DFT results

With r2SCAN, we obtain for ZnRu2O6 in P4_2/mnm, tetragonal a net moment of 0.0 μB/atom. Calculations on Fe2Zn in P-3m1, trigonal with r2SCAN yield a net moment of 1.6 μB/atom. With r2SCAN, we obtain for CrSn2Se4 in Pbam, orthorhombic a net moment of 0.4 μB/atom. With r2SCAN, we obtain for NbCr2B4 in Immm a net moment of 0.0 μB/atom.